Calculated properties

amorphous InGaZnO4, O atom (neighbours Ga at 1.85 Å (which has 4 O), Zn at 1.87 Å (3 O), Zn at 1.95 Å (4 O); 3.82 Å from the defect) at an O vacancy holding one H (charge +1; as H on metal; the missing O was bonded to 2 In and 1 Zn; nearest metals In at 2.0 Å, In at 2.2 Å, Zn at 2.6 Å, Ga at 3.4 Å and Ga at 3.6 Å) / LAK ΔSCF on r2SCAN geometries (remark: not checked against measurements; a learned potential made the glass; includes a lasting rearrangement of the glass; without the cell's charged background, about 0.2 eV higher per unit of positive charge) / core-level O 1s binding-energy shift (relative to its element's mean in the defect-free film): 0.67 eV